DFT results

W3Al8, slab cut parallel to the (100) plane, approximately 13 Å in thickness, {320}-oriented in the parent tetragonal frame, cobalt in place of the outermost aluminum by GGA-PBEsol => work function 4.53 eV
(100)-oriented TaMo2B2 surface (P4/mbm, tetragonal), 12.1 Å thick film by LDA (remark: doubtful: it includes the strain energy of another functional's geometry) => surface energy 3.36 J/m2
half-Heusler TiIrAs (F-43m, cubic) by DSH => calculated band gap 1.29 eV
MgLaRhSi2 (I-4m2), (100) surface, 6.2 Å film by HISS => density of states within about 0.2 eV of the Fermi level 0.403 states/eV per atom